Calculated properties

Within BEEF-vdW, orthorhombic ZnGaSnBi3 [Imm2, No. 44] is found to have a D(E) averaged from about 0.2 eV below to about 0.2 eV above EF of 0.195 states/eV per atom.